Simulation summary

OsAl2(001) on top of SrSe(100) by r2SCAN+rVV10 => separation work 0.801 J/m^2, shortest interatomic distance across the interface 2.77 Å, interface dipole Δ 1.33 eV